Simulation summary

PET-OMat-S (machine-learned potential) gives LaCoGa2 (Cmcm) a formation energy of -0.49 eV atom⁻¹. r²SCAN+D3(BJ) predicts that TaWSSe$_{3}$ (No. 164) (at 8 GPa) has a DOS within ~0.4 eV of E$_{F}$ of 0.323 states/eV per atom, a Hill-averaged shear modulus G$_{H}$ of 53.56 GPa, a Young's modulus (Voigt–Reuss–Hill average) of 137.0 GPa, a c$_{11}$ of 237.1 GPa, a c$_{12}$ of 77.02 GPa and a c$_{13}$ of 40.52 GPa. MACE-MPA-0 (machine-learned potential) predicts that EuNi4Sb2 (I4/mcm) has a bulk elastic modulus of 103 GPa. TM gives IrSi$_{2}$ (No. 12) (remark: doubtful: it includes the strain energy of another functional's geometry) a formation energy of -0.55 eV atom⁻¹. rMS-RPBEl predicts that CaPdBN (P4/nmm) (+3% biaxial strain in the (110) plane) has a mean biaxial stress (tension positive) of 7.276 GPa. DFT-LDA gives Ti$_{6}$CoNi (No. 187) (remark: doubtful: it includes the strain energy of another functional's geometry) a formation energy of 0.00 eV atom⁻¹. WC gives La$_{3}$Au$_{2}$ (No. 167) a DOS within ~0.2 eV of E$_{F}$ of 1.163 states/eV per atom. PET-OMat-S (machine-learned potential) predicts that MnFe4Ni15 (P4/mmm) has a Hill-averaged shear modulus G$_{H}$ of 94.40 GPa, a Young's modulus (Voigt–Reuss–Hill average) of 238.0 GPa, a c$_{11}$ of 240.6 GPa, a c$_{12}$ of 127.2 GPa, a c$_{13}$ of 128.3 GPa and a c$_{33}$ of 240.6 GPa. r2SCAN meta-GGA gives Sr$_{6}$Ca$_{6}$SnSi$_{5}$ (No. 174) (+0.75% biaxial strain in the (0001) plane) a mean atomic volume of 31.5 Å^3/atom. r2SCAN meta-GGA gives AlB$_{2}$ (No. 191) a mean atomic volume of 8.4 Å^3/atom. HSE06 hybrid DFT predicts that Ga2Al5P4As3 (R3m) (+1.5% biaxial strain in the (10-10) plane) has a c of 68.38 Å, a volumetric mass density of 3.375 g/cm3, an avg. NN distance r$_{NN}$ of 2.405 Å, a shortest As nearest-neighbour distance of 2.432 Å, a longest As bond length in the first coordination shell of 2.483 Å and a strain perpendicular to the (10$\bar{1}$0) plane of -0.881 %. DFT (PBEsol) predicts that Au$_{7}$Cu$_{2}$In$_{2}$ (No. 71) (-1.5% biaxial strain in the (001) plane) has a mean atomic volume of 17.2 Å^3/atom. MS-B86bl gives TaAs$_{2}$ (No. 12) (+1% biaxial strain in the (001) plane) a total energy per atom referenced to zero strain of 3.305 meV/atom and a mean biaxial stress (tension positive) of 2.987 GPa. PBEsol+DMFT gives ScMn$_{3}$Au$_{12}$ (No. 123) (remark: not the ground state) a maximum PM-phase persistent d-shell moment of 3.881 μ_B and a highest instantaneous on-site magnetic moment of the d electrons of 3.949 μ_B. MS-B86bl gives MgHgZnTe3 (Imm2) (+3.6% shear strain between [010] and [001]) a theoretical smallest direct gap of 0.813 eV. WC predicts that La6C2SnSb (Fm-3m) has a DOS within ~0.2 eV of E$_{F}$ of 0.627 states/eV per atom, a Hill-averaged shear modulus G$_{H}$ of 43.13 GPa, a Young's modulus (Voigt–Reuss–Hill average) of 107.1 GPa, a c$_{11}$ of 140.4 GPa, a c$_{12}$ of 33.42 GPa and a c$_{44}$ of 37.34 GPa.